First-principles data

crystal & space group & case & functional & ionisation energy [eV] \\
\hline
(010) LiSrAs surface & Pnma, no. 62 & 4.5 Å thin film & PBEsol & 2.96 \\